First-principles data

crystal, system, method, remark, "incorporation energy per incorporated Al, from α-Al2O3 plus HF, with m-ZrO2 and H2O as by-products [eV per Al]", change in the vacuum level difference across the slab relative to the undoped slab (surface closer to the dopants minus surface farther away) [eV]
"free-standing ZrO2 slab (parent phase: monoclinic P21/c, orientation: (-111), cation layers: 6)", "clean, 1 Al in place of Zr plus 1 F in place of O per 44 Å² surface cell, dopants in the second cation layer", PBEsol on r2SCAN+rVV10 geometries, not checked against measurements, 0.282, 0.04